We ran dielectric-dependent range-separated hybrid r2SCAN on Ta on Mo's site beside a vacancy of Se in free-standing monolayer 2H-MoSe2 (remark: the defect holds the carrier little better than the perfect sheet does; such values missed their lab check) and found that its transition level ε(2-/-) measured from the VBM is 2.63 eV, its transition level ε(2-/-) measured down from the CBM is -0.19 eV and its vacuum-referenced (-1/-2) charge transition level is -3.35 eV.

When near-interface V_O in a HfO₂/SiO₂/Si(001) heterostructure (0.3 Å into the Si from interface 1, the upper (001) face of Si against SiO2, total charge 0, reaction: Si-Si + HF → Si-F + H-Si) is calculated with HSE06 + transition-state theory with a kT/h prefactor (remark: one path at one site in one model; more than one step, with one saddle converged; not checked against measurements), the log10(k_forward [s⁻¹]), ZPE included, at 125 °C is -2.0, the log10(k_forward [s⁻¹]), ZPE included, at 400 °C is 4.3, the log10 of the reverse-reaction rate per second with zero-point vibrational energy correction, 125 °C is -8.1 and the log10 of the reverse-reaction rate per second with zero-point vibrational energy correction, 400 °C is 0.7.

We ran DFT-LDA on yttrium- and molybdenum-doped TiO₂ anatase (2 Y and 1 Mo in place of titanium in 8 formula units) (most stable of the configurations tested, unstressed, P1 space group, axes in the ideal anatase setting with a ≤ b) (remark: not checked against measurements; the anatase cell is partly reconstructed; includes local shifts around the defects) and found that its average polar shift of Ti in the a direction is 0.001 Å, its b component of the average Ti polar displacement is 0.147 Å and its c component of the average Ti polar displacement is 0.013 Å.

We ran r²SCAN on H at the coincidence interface of Rh(111) with TiN(001) (one solute atom per 1.00 nm², matched at 16:11 surface cells, rotated by 4.3°, TiN strained by 2.4% and -0.8%) (remark: not checked against measurements; an idealized interface, with no sites tried inside the TiN; the host has moments that may be an artifact) and found that its free-surface segregation energy from an interstitial site in bulk Rh (negative if bound), solute on the Rh fracture surface is -0.87 eV.

We ran PBE0-D3(BJ)//ωB97X-D3(BJ) on the gas-phase electron-impact dissociative ionization e + RuH₂F₂ → RuHF₂⁺ + H + 2e (remark: not checked against measurements) and found that its reaction threshold energy from thermochemistry at 0 K is 12.86 eV.

When the band of the bend of OH bonded to Ga (the 2nd highest in wavenumber of 4 such; 2 modes per cell) on hydroxylated β-Ga2O3(010), with 5.8 terminal OH and 5.8 bridging OH per nm² (1.4 nm² cell) is calculated with r2SCAN+rVV10 (remark: not checked against measurements; noisy force constants), the surface-normal component of the infrared intensity per cell is 47 km/mol.

When the transition state of the gas-phase oxidative addition Ru(C2H5)Cp(CO) + HCl → RuH(C2H5)CpCl(CO) (singlet pathway) is calculated with ωB97X-D3(BJ), the r(Cl–H) for the bond being broken is 1.30 Å, the MBO of the breaking Cl–H bond is 0.89, the r(Ru–Cl) for the bond being formed is 2.56 Å, the Mayer bond order of the forming Ru-Cl bond is 0.40, the r(Ru–H) for the bond being formed is 2.37 Å and the Mayer bond order of the forming Ru-H bond is 0.06.

When the reaction ZrBr4* → ZrBr3* + Br* on Si-terminated ZrSi2(021) (axes c < a < b) is calculated with RPBE//rev-vdW-DF2, the activation energy (E_a) relative to the adsorbed reactant state is 0.18 eV and the E_TS − E(gas-phase reactant) is 0.13 eV.

When an O atom (bonded to 1 In, 1 Ga and 1 Zn; to 2 In and 1 Ga without the defect; 3.81 Å from the defect) at an O vacancy holding one H (charge -1; as H on metal; the missing O was bonded to 3 In and 1 Zn; nearest metals Zn at 1.8 Å, In at 2.2 Å, In at 2.7 Å, In at 2.8 Å and In at 3.4 Å) in amorphous In-Ga-Zn oxide (In:Ga:Zn = 2:1:1) is calculated with LAK on r2SCAN geometries (remark: such values missed their lab check; a learned potential made the glass; it may ionize in a larger cell; metals trap two of the electrons, and in HSE06 such forms are almost never as stable as charge +1; the sign means little, as η is near 1), the ¹⁷O quadrupole coupling constant (C_Q) is 3.37 MHz.

We ran r2SCAN+rVV10 on a free-standing (011) film of 8 cation layers cut from polar orthorhombic (Pca21) ZrO2 (polar axis c, with 2 × (F⁻ added on the positive face and O replaced by F on the negative face) per 38 Å² cell) (remark: not checked against measurements; it may have no barrier to the lower form; only metastable) and found that its mean cation–F bond length for 2-coordinate F on the negatively polarized surface is 2.21 Å, its mean Bader charge on F atoms coordinated to 2 cations on the negatively poled surface is -0.79 e, its mean cation–F bond length for 3-coordinate F on the negatively polarized surface is 2.34 Å, its mean Bader charge on F atoms coordinated to 3 cations on the negatively poled surface is -0.82 e, its mean cation–O bond length for 2-coordinate O on the negatively polarized surface is 2.00 Å and its mean Bader charge on O atoms coordinated to 2 cations on the negatively poled surface is -1.25 e.

We ran ωB97M-V//ωB97X-D3(BJ) on gaseous RhCl4 (name: rhodium tetrachloride) (remark: not checked against measurements; spin-contaminated) and found that its ionization energy without geometry relaxation is 10.42 eV.

We ran GGA-PBEsol on Mg/Hf co-substituted wurtzite-type AlN with cation fractions x_Mg = 12.5% and x_Hf = 12.5% and the dopants segregated into completely filled [0001] columns (σ = 0, Al₃₆Mg₆Hf₆N₄₈ supercell) (remark: the same calculation in r2SCAN+rVV10 missed its lab check) and found that its high-frequency dielectric constant perpendicular to the c axis is 4.98 and its optical dielectric constant along the c-axis is 5.26.

When Ti-doped tetragonal Hf₀.₅Zr₀.₅O₂ (P42/nmc) with 12.5% of the cation sites substituted (polar-phase (111) in-plane lattice, ε_∥ = 0%, this phase in its lowest-energy epitaxial orientation, single quasirandom Hf₁₄Zr₁₄Ti₄O₆₄ supercell) is calculated with GGA-PBEsol (remark: not checked against measurements; the tetragonal cell is distorted, and is tetragonal only on average), the shortest edge length of the pseudo-cubic unit cell is 5.035 Å, the pseudocubic lattice parameter b_pc, with a_pc ≤ b_pc ≤ c_pc is 5.037 Å and the maximum pseudocubic lattice parameter is 5.240 Å.

When Sc-doped monoclinic Hf₀.₅Zr₀.₅O₂ (P21/c) with Sc on 6.25% of cation sites and charge-compensating vacancies on 1.56% of O sites (polar-phase (111) in-plane lattice, ε_∥ = +3%, this phase in its lowest-energy epitaxial orientation, single quasirandom Hf₁₅Zr₁₅Sc₂O₆₃ supercell) is calculated with r²SCAN (remark: not checked against measurements), the mean static dielectric constant at fixed strain is 20.0, the clamped static out-of-plane κ for a long axis about 55° and a 2-fold axis about 55° to the film normal, the normal lying in the obtuse angle is 19.8, the tr(ε_∞)/3 is 4.77, the lowest principal low-frequency permittivity at constant strain, electronic plus ionic is 16.5, the intermediate principal static dielectric constant at constant strain is 20.6 and the largest eigenvalue of the static dielectric tensor at fixed strain is 23.0.

We ran a collision-limit estimate on PBE0-D3(BJ) on the gas-phase reaction Fe(dmamp)2 → Fe(dmamp) + dmamp (dmamp: 1-dimethylamino-2-methyl-2-propoxo) (remark: not checked against measurements; the functionals disagree widely; a ground state's spin is unsure) and found that its log10 k_∞ (s⁻¹), upper bound, 200 °C is -26.3, its log10 k_∞ (s⁻¹), upper bound, 300 °C is -17.9 and its log10 k_∞ (s⁻¹), upper bound, 400 °C is -12.0.

When the reaction ScI3* → Sc vacancy + ScI3(g) at a top Sc atom (originally bonded to 5 F) on 5-coordinated surface site of ScF₃ (100) (1.62 nm^2 surface supercell) is calculated with RPBE//r2SCAN+rVV10 (remark: not checked against measurements; a state may be metastable; the vacancy's form may be peculiar to r2SCAN+rVV10), the energy to desorb the etch product is 2.76 eV.